DFT results

Compound & Space group & Method & Result \\
\hline
orthorhombic CaLaPd$_{6}$Au$_{4}$ & Immm & GGA-PBEsol & electronic density of states near the Fermi level (within about 0.4 eV) 0.502 states/eV per atom; arithmetic mean of the Voigt and Reuss shear moduli 54.51 GPa; E$_{Hill}$ 144.4 GPa; Voigt-Reuss-Hill Poisson ratio ν$_{VRH}$ 0.324; longitudinal acoustic velocity (polycrystalline average) 4.203 km/s; speed of sound (shear waves, polycrystal) 2.143 km/s \\
triclinic Zn$_{4}$HfSn$_{3}$O$_{12}$ & P$\bar{1}$ & MACE-MPA-0 (machine-learned potential) & θ$_{D}$ from elastic constants 495.6 K \\